Q: What does r2SCAN+D3(BJ) give for a lead-for-gallium substitution (site 4 of 4) in ordered GaSe0.25S0.75 in C2/m, No. 12 (1 in 24)?
A: The energy of substitution is 2.12 eV.

Q: What does PBEsol give for a platinum-for-nickel substitution in Ge1 Ni2 O4 in I4_1/amd, No. 141 (1 in 8)?
A: The energy of substitution is 3.06 eV.